Calculations on FrBiS2 (space group R-3m) with r²SCAN+rVV10 yield an enthalpy of formation of -0.9 eV per atom.